1. amorphous SiO2 with 1.4 free OH per nm², etch step (*O)Si(OH)3 + H2O(g) + H2O(g) → *OH + H2O(g) + Si(OH)4(g) (H2O breaking the last Si-O back bond, with a second H2O as the proton's relay; once the site has reacted with 2 H2O), at the Si that starts bonded to O at 1.62, O at 1.62, O at 1.63 and O at 1.64 Å, whose 1.64 Å bond breaks, 1.45 nm² cell: r2SCAN+rVV10 (remark: one patch of a glass that a learned potential made; one site of one small amorphous model; the surface is metastable, as it has a lower form) Si-O distance at the transition state (a bond that the reaction forms) 1.73 Å, O-H distance at the transition state (a bond that the reaction forms, shorter of two) 1.13 Å, O-H distance at the transition state (a bond that the reaction forms, longer of two) 1.39 Å, O-H distance at the transition state (a bond that the reaction breaks, shorter of two) 1.08 Å, O-H distance at the transition state (a bond that the reaction breaks, longer of two) 1.29 Å, Si-O distance at the transition state (a bond that the reaction breaks) 1.85 Å